Computed values

compound, space group, case, functional, remark, result
beta-Si₃N₄, -, "V(N)-Ti(Si) complex, N sublattice position coordinated by 3 Si atoms, mean separation 1.73 Å, total spin magnetization 0 μB (charge state -1), 1 μB (charge state -2), metastable state of the -2 defect", DD-r2SCAN, -, trap level E_t − E_v (1-/2-) 4.62 eV; trap depth E_c − E_t (1-/2-) 2.33 eV
Mo-substitutional Ag in freestanding ML 2H-MoSe₂, -, -, dielectric-dependent range-separated hybrid r2SCAN, the defect holds the carrier little better than the perfect sheet does; such values missed their lab check, trap level E_t − E_v (1-/2-) 2.44 eV; trap depth E_c − E_t (1-/2-) 0.00 eV; charge-state transition energy E(-1/-2) on the absolute vacuum scale -3.55 eV
tetragonal BaTiO3, P4mm, "Br on O's site, on the 1b site with 2 Ti neighbours at a mean 2.05 Å", HSE06, the perfect host is probably unstable at 0 K; the host's gap is unsure; this method missed its lab check, trap level E_t − E_v (1+/0) 3.20 eV; trap depth E_c − E_t (1+/0) 0.15 eV
bixbyite In₂O₃, -, "Oᵢ-Zr(In) complex, most stable geometry for each charge state", HSE06, the pair may not be bound; not checked against measurements, "trap level E_t − E_v (2+/1+) 0.30 eV; pressure coefficient of the (+2/+1) charge transition level with respect to the valence band edge -20 meV/GPa; shift per unit pressure of the (+2/+1) trap depth measured from the conduction band edge, E_C − E_T 57 meV/GPa"
MgAl₂O₄ spinel, Fd3̄m, Re(Al) center, HSE06, "spin-orbit coupling matters here, and is left out; less sure for a partly filled d or f shell; the host's gap may be too narrow", trap level E_t − E_v (3+/2+) 0.81 eV; trap depth E_c − E_t (3+/2+) 6.38 eV; trap level E_t − E_v (2+/1+) 1.69 eV; trap depth E_c − E_t (2+/1+) 5.49 eV; trap level E_t − E_v (1+/0) 4.62 eV; trap depth E_c − E_t (1+/0) 2.56 eV
alpha-GaN, -, "V(Ga)-Si(Ga) complex, M_tot = 1 μ_B at q = -1, M_tot = 0 μ_B at q = -2", HISS, this method missed its lab check, trap level E_t − E_v (1-/2-) 2.31 eV; trap depth E_c − E_t (1-/2-) 1.74 eV
ferroelectric orthorhombic HfO₂, -, "Sr(Hf)-N(O) complex, most stable geometry for each charge state", DD-r2SCAN, not checked against measurements, "trap level E_t − E_v (0/1-) 2.63 eV; pressure coefficient of the (0/-1) charge transition level with respect to the valence band edge -14 meV/GPa; shift per unit pressure of the (0/-1) trap depth measured from the conduction band edge, E_C − E_T 26 meV/GPa"
zinc-blende CdTe, F-43m, "Ta on Cd's site, net spin 0 μB at charge +3 and 1 μB at charge +2", HISS, this method missed its lab check, trap level E_t − E_v (3+/2+) 0.17 eV; trap depth E_c − E_t (3+/2+) 1.68 eV
tetragonal ZrO₂, -, Er(Zr) center, r2SCAN with HSE06 band edges, the host's gap may be too narrow; the carriers probably lie mostly on the host's atoms; this method missed its lab check; 4f levels left out, trap level E_t − E_v (1+/1-) 1.38 eV; trap depth E_c − E_t (1+/1-) 4.33 eV
densified glassy SiO₂ with a single Rh interstitial, -, "cell average, taking the minimum-energy configuration from each cell", PBEsol on r2SCAN geometries, not checked against measurements; the glass is a bond-switching model, trap level E_t − E_v (2+/1+) 1.12 eV; trap level E_t − E_v (1+/0) 2.60 eV; trap level E_t − E_v (0/1-) 3.73 eV
MgO, Fm-3m, "Li on Mg's site next to Li on Mg's site, in its lowest form at each charge", DD-r2SCAN, not checked against measurements, "trap level E_t − E_v (0/1-) 1.67 eV; pressure coefficient of the (0/-1) charge transition level with respect to the valence band edge -3 meV/GPa; shift per unit pressure of the (0/-1) trap depth measured from the conduction band edge, E_C − E_T 68 meV/GPa"
InAl₃As₄, P4̄3m, "Cu(Al) center, atomically ordered alloy", DD-RSH-CAM, less sure for a partly filled d or f shell; this method missed its lab check, trap level E_t − E_v (0/1-) 0.26 eV; trap depth E_c − E_t (0/1-) 2.00 eV; trap level E_t − E_v (1-/2-) 1.42 eV; trap depth E_c − E_t (1-/2-) 0.84 eV
lone Ni adatom on free-standing phosphorene-like (puckered) monolayer GeSe, -, -, r2SCAN+rVV10, an unsure charge correction; such values missed their lab check, trap level E_t − E_v (1-/2-) 1.42 eV; trap depth E_c − E_t (1-/2-) 0.18 eV; charge-state transition energy E(-1/-2) on the absolute vacuum scale -3.56 eV
Ga₃AlP₄, P4̄3m, "Rh(Ga) center, atomically ordered alloy", HSE06, less sure for a partly filled d or f shell; a lower state may be missing, trap level E_t − E_v (1+/0) 0.54 eV; trap depth E_c − E_t (1+/0) 1.75 eV; trap level E_t − E_v (0/1-) 1.14 eV; trap depth E_c − E_t (0/1-) 1.15 eV
ZnTe, F4̄3m, vanadium on the zinc site, r2SCAN+rVV10 with HSE06 band edges, "spin-orbit coupling matters here, and is left out; less sure for a partly filled d or f shell; this method missed its lab check", trap level E_t − E_v (1+/0) 0.81 eV; trap depth E_c − E_t (1+/0) 1.51 eV; trap level E_t − E_v (0/1-) 2.13 eV; trap depth E_c − E_t (0/1-) 0.19 eV
additional Ag atom in F-doped silica glass (SiOF) with 7% F, -, "cell average, taking the minimum-energy configuration from each cell", r2SCAN, not checked against measurements; the glass is a bond-switching model, trap level E_t − E_v (1+/0) 4.19 eV; trap level E_t − E_v (0/1-) 5.33 eV
diamond cubic Si, Fd3̄m, "Oᵢ-Pt(Si) complex, M_tot = 0 μ_B at q = 0, M_tot = 1 μ_B at q = -1", HSE06, -, trap level E_t − E_v (0/1-) 0.93 eV; trap depth E_c − E_t (0/1-) 0.21 eV
Ti atom inserted into amorphous HfSiO₄, -, "cell average, taking the minimum-energy configuration from each cell", HSE06 on r2SCAN geometries, not checked against measurements; a learned potential made the glass, trap level E_t − E_v (4+/3+) 2.31 eV; trap level E_t − E_v (3+/2+) 3.45 eV; trap level E_t − E_v (2+/0) 4.32 eV
HfZrO₄, P1̄, "Pd(Zr) center, atomically ordered alloy", DD-RSH-CAM, less sure for a partly filled d or f shell, trap level E_t − E_v (3-/4-) 6.08 eV; trap depth E_c − E_t (3-/4-) 0.45 eV
Cl on N's site beside Cl on N's site in free-standing monolayer h-BN, -, -, r2SCAN+rVV10 + SOC, such values missed their lab check, trap level E_t − E_v (1+/0) -0.48 eV; charge-state transition energy E(+1/0) on the absolute vacuum scale -6.52 eV
Si₂CN₄, Aea2, Na(Si) center, r2SCAN with HSE06 band edges, the host's gap may be too narrow, trap level E_t − E_v (0/1-) 1.84 eV; trap depth E_c − E_t (0/1-) 3.93 eV; trap level E_t − E_v (1-/2-) 2.47 eV; trap depth E_c − E_t (1-/2-) 3.30 eV
MgZnSe₂, P4̄m2, "Br(Se) center, atomically ordered alloy", r2SCAN+rVV10 with HSE06 band edges + a hydrogenic model with r2SCAN's band mass, the host's gap may be too narrow; this method missed its lab check, trap level E_t − E_v (1+/0) 2.90 eV; trap depth E_c − E_t (1+/0) 0.04 eV
cubic BAs, -, "Ni(B) center, M_tot = 2 μ_B at q = -1, M_tot = 1 μ_B at q = -2", HISS, this method missed its lab check, trap level E_t − E_v (1-/2-) 1.78 eV; trap depth E_c − E_t (1-/2-) 0.36 eV
adjacent substitutional zirconium (on the molybdenum site) and oxygen (on the sulfur site) in free-standing monolayer 2H-MoS₂, -, -, rev-vdW-DF2, such values missed their lab check, trap level E_t − E_v (0/1-) 0.76 eV; trap depth E_c − E_t (0/1-) 0.96 eV; charge-state transition energy E(0/-1) on the absolute vacuum scale -5.40 eV; trap level E_t − E_v (1-/2-) 1.73 eV; trap depth E_c − E_t (1-/2-) -0.01 eV; charge-state transition energy E(-1/-2) on the absolute vacuum scale -4.43 eV